Simulation summary

Calculations on H3PO4-assisted hydrolysis of the Si–N bond in the silicon nitride cluster model Si(NH2)F2-N(SiH3)2 in aqueous solution (microsolvated by 3 extra waters, 1 mol/L etchant, associative route) with ωB97M-V/C-PCM//B3LYP-D4 (remark: this method missed its lab check; probably overstates the barrier, as another protonated group would leave first; ωB97M-V's Si-N barriers are far below those from measured etch rates) yield a ΔG‡(25 °C, largest rise from reactants or any earlier minimum, incl. off-path) of 75.8 kJ mol⁻¹ and a per-bond log10 TST rate (rate in s⁻¹) for 1 M etchant at T = 25 °C of -0.5. With ωB97M-V/C-PCM//B3LYP-D4, we obtain for the aqueous cleavage of the Sn-O bond of Sn(OH)3-OSn(OH)3 (a cluster model of SnO2) by H2PO4⁻ (3 further explicit waters, etchant at 1 mol/L, a path on which the metal first binds the new group) (remark: this method missed its lab check; the metal has fewer neighbors than in many solids, so may react far more easily than its film; the metal may hold too few waters; ωB97M-V's barriers on metals are below measured ones; forms with a further bridge, which can be much lower, were left out) a ΔG‡(25 °C, largest rise from reactants or any earlier minimum) of 38.0 kJ mol⁻¹ and a per-bond log10 TST rate (rate in s⁻¹) for 1 M etchant at T = 25 °C of 6.1. Calculations on the aqueous cleavage of the Si-O bond of Si(OH)2F-OSi(OH)3 (a cluster model of SiO2) by H2SO4 (3 further explicit waters, etchant at 1 mol/L, its parts already together, associative path) with LC-ωPBE-D3(BJ)/SMD//B3LYP-D4 (remark: this method missed its lab check) yield a ΔG‡(25 °C, largest rise from reactants or any earlier minimum) of 73.3 kJ mol⁻¹ and a log10(k_Eyring/s⁻¹) per bond at 25 °C with 1 mol/L pre-associated etchant of 0.0. With ωB97M-V/C-PCM//B3LYP-D4, we obtain for the aqueous hydrolysis of the silicon model compound Si(SiH3)2(OH)-SiH3 at the Si-Si bond (no further explicit waters, etchant at 1 mol/L, direct path with no adduct) (remark: this method missed its lab check) a ΔG‡(25 °C, largest rise from reactants or any earlier minimum) of 149.4 kJ mol⁻¹ and a base-10 logarithm of the per-bond Eyring rate (s⁻¹) in neat water at 25 °C of -13.4. With LC-ωPBE-D3(BJ)/SMD//B3LYP-D4, we obtain for the aqueous cleavage of the Si-C bond of Si(OH)3-CH2OH (a cluster model of a low-k film, as made or after a plasma) by acid hydrolysis with H3O⁺ (3 further explicit waters, etchant at 1 mol/L, an alternative to the lowest path found, associative path) (remark: this method missed its lab check; probably too high, as the hydronium must stay beside the bond) a ΔG‡(25 °C, largest rise from reactants or any earlier minimum) of 209.0 kJ mol⁻¹. Calculations on Si–N bond scission in Si(CH3)2(NH2)-NHSiH3, a molecular model of SiCN, via acidic hydrolysis with H3O⁺ in water (explicit solvation by 3 further H2O, 1 mol dm⁻³ etchant, associative mechanism as an alternative to the lowest route found) with r2SCAN-D4/SMD//B3LYP-D4 (remark: this method missed its lab check; ωB97M-V's Si-N barriers are far below those from measured etch rates) yield a ΔG‡(25 °C, largest rise from reactants or any earlier minimum) of 63.2 kJ mol⁻¹. With r2SCAN-D4/SMD//B3LYP-D4, we obtain for HF-mediated Si–O cleavage of SiF3-OGe(OH)3 in water (cluster model for the oxide of SiGe) (explicit solvation by 3 further H2O, 1 mol dm⁻³ etchant, associative mechanism as an alternative to the lowest route found) (remark: this method missed its lab check; the vibrations don't confirm a saddle) a ΔG‡(25 °C, largest rise from reactants or any earlier minimum) of 30.7 kJ mol⁻¹. With PBE0-D3(BJ)/SMD//B3LYP-D4, we obtain for the aqueous Si(SiH3)2F-H + H2O reaction (Si-H cleavage, Si cluster model) (associative pathway in pure water, 3 extra explicit H2O) (remark: this method missed its lab check) a ΔG‡(25 °C, largest rise from reactants or any earlier minimum) of 64.2 kJ mol⁻¹ and a base-10 logarithm of the per-bond Eyring rate (s⁻¹) in neat water at 25 °C of 1.5.